Crystal & Space group & System & Method & Remark & Isotropic hyperfine coupling constant of ¹⁷⁷Hf [MHz] & b(¹⁷⁷Hf) in A∥ = a + 2b [MHz] \\
\hline
monoclinic HfO2 & P21/c & interstitial Ni, charge -1, spin 1/2, about C1 symmetry, nucleus: Hf with 7 O at 2.04 to 2.29 Å, 4.24 Å from the atom with the most spin & HSE06 & hardly checked against measurements for such a metal; this charge is never the stable one; the orbital term is left out, and may be large; the isotropic part lacks core polarization & 41.6 & 1.07 \\